[r²SCAN+rVV10] uncovered (0001) face of ruthenium, gain peak (mostly the symmetric C-H stretch of CH3 bonded to N) in the infrared difference spectrum (after less before, reacting groups only, field normal to the surface, 20 cm-1 line width) of the step Ti(NMe2)4 → Ti(NMe2)3* + NMe2*, 1.0 nm² surface cell (remark: not checked against measurements; the product may have lower forms): ΔIIR gained per cell (equal-height single line) = 84 km/mol
[r²SCAN+rVV10] otherwise H-covered Si(110), gain peak (mostly the Ge-H stretch of GeH bonded to Ge and two Si) in the infrared difference spectrum (after less before, reacting groups only, field normal to the surface, 20 cm-1 line width) of the step AsH3(g) → AsH2* + H* (at two bonded surface atoms (bare Ge and bare Ge)), 1.3 nm² cell (remark: not checked against measurements; the product may have lower forms): ΔIIR gained per cell (equal-height single line) = 11 km/mol
[r²SCAN+rVV10] α-cristobalite SiO2(101) with 4.9 single silanols per nm², gain peak (mostly the umbrella of CH3 bonded to C) in the infrared difference spectrum (after less before, reacting groups only, field normal to the surface, 20 cm-1 line width) of the step O-HfCl3* + iPrOH → O-HfCl2(OiPr)* + HCl (earlier: HfCl4 binds at O-H and loses Cl as HCl), 1.6 nm² cell (remark: not checked against measurements; the product may have lower forms): ΔIIR gained per cell (equal-height single line) = 6.6 km/mol